Formula & Symmetry & Case & Theory & Remark & Result \\
\hline
PdNb2Te6 & - & ultrathin sheet & HSE06 & - & density of states within about 0.4 eV of the Fermi level 0.220 states/eV per atom \\
orthorhombic HgZn3S4 & Pmn21, orthorhombic & point defect Cu_Zn (site 1 of 2), 1 in 12 & r2SCAN & - & theoretical widest gap near the Fermi level 1.307 eV; theoretical gap between filled and empty levels 0.000 eV \\
trigonal Sn3Pt2S10 & P-3m1, trigonal & point defect Sn_Pt^{0}, 45-atom cell & HSE06+D3(BJ) & - & theoretical widest gap near the Fermi level 1.381 eV; theoretical gap between filled and empty levels 1.381 eV \\
trigonal HfV3In2C2 & P3m1, trigonal & (11-20) surface, 6.1 Å film & r²SCAN+rVV10 & - & surface energy 2.41 J/m² \\
orthorhombic ZrSSe & Pmn21, orthorhombic & point defect V_Se^{0} (site 2 of 2), 24-atom cell, from the pure elements & PET-OMat-S+D3(BJ) (machine-learned potential) & - & defect formation energy 3.26 eV \\
Y5Sc3 & P4mm & - & r²SCAN+rVV10+SOC & - & density of states within about 0.4 eV of the Fermi level 1.718 states/eV per atom \\
tetragonal NiAuSn4 & P4/mmm, tetragonal & (101) surface, 7.4 Å film & HSE06 & - & theoretical band gap 0.00 eV \\
tetragonal La2AlSi2 & P4/mbm, tetragonal & point defect V_Al^{0}, 30-atom cell & BEEF-vdW & - & density of states within about 0.4 eV of the Fermi level 0.468 states/eV per atom \\
orthorhombic Ir2Si & Pnma, orthorhombic & point defect Sb_Si, 1 in 8 & HSE06 & - & density of states within about 0.4 eV of the Fermi level 0.357 states/eV per atom \\
tetragonal LaYAgZn & P4mm, tetragonal & point defect V_Y^{0}, 32-atom cell, from the pure elements & SOGGA & doubtful: it includes the strain energy of another functional's geometry & defect formation energy 2.51 eV \\
triclinic NaAgCl6 & P-1, triclinic & point defect V_Cl^{0} (3-fold site), 32-atom cell & rVV10 & - & net spin moment of the cell 1 μB; largest spin moment on one atom 0.300 μB \\
monoclinic HfZrS3Te & Pm, monoclinic & ultrathin sheet, 1 layer & r²SCAN+D3(BJ) & - & electron affinity 4.96 eV \\